First-principles data

Task: estimate the r²SCAN+rVV10 result for Hf$_{0.5}$Zr$_{0.5}$O$_2$ doped with 12.5% Nb (cation-site basis) in the polar orthorhombic Pca2_1 phase, with 3.12% cation vacancies (cation-site basis) as charge compensation (stress-free boundary conditions, one quasirandom Zr$_{14}$Hf$_{13}$Nb$_4$O$_{64}$ simulation cell, whole-cell polarization switching that swaps polar and spacer layers) (remark: the band's highest image may be no saddle).
Answer: V‡ per cation site 33.76 Å3 and calculated band-gap energy (at the transition state) 3.46 eV

Q: What does harmonic transition-state theory on RPBE//rev-vdW-DF2 give for the dissociation step Mo(NH$_2$)(HF)F$_3$(ad) → Mo(NH$_2$)F$_3$(ad) + HF(ad) on β-Mo$_2$N(001) with mixed Mo/N termination (remark: a lower minimum than the products' lies just after the saddle)?
A: The log10 of the reverse rate coefficient in s⁻¹ per surface site at 300 °C, for unit coverages of the reacting species is 12.4.

Q: What does HSE06 on r²SCAN geometries give for an O atom (neighbours Zn at 1.91 Å (which has 4 O), In at 2.06 Å (3 O), In at 2.16 Å (6 O), Zn at 2.21 Å (5 O); 3.43 Å from the defect) at an O vacancy holding one H (charge 0; as H on metal; the missing O was bonded to 2 In, 1 Ga and 1 Zn; nearest metals Ga at 2.0 Å, In at 2.1 Å, In at 2.2 Å, Zn at 2.4 Å and In at 3.4 Å) in amorphous oxide with a metal composition of In:Ga:Zn = 5:1:3 (remark: a learned potential made the glass; this form is never the stable one in HSE06)?
A: The N$_s$↑ − N$_s$↓ in the atom's PAW sphere is 0.003 electrons and the l = 1 projected spin population in the atom's PAW augmentation sphere is 0.049 electrons.

Task: estimate the ωB97M-V/SMD//B3LYP-D4 with 12 explicit outer waters result for [Cu(C$_2$O$_4$)(H$_2$O)]⁻ in aqueous solution (T-shaped, singlet, ligand bound by 2 carboxyl O; ligand, in any protonation state: oxalate).
Answer: summed IAO partial charge of the outer waters -0.20 e